Simulation summary

Al3 As2 In1 Sb2 (No. 5) by r2SCAN+D3(BJ) => computed electronic band gap 1.5 eV
Cr2PbGeI2, sheet, +1.5% biaxial strain in its plane by GGA-PBE => computed electronic band gap 0.0 eV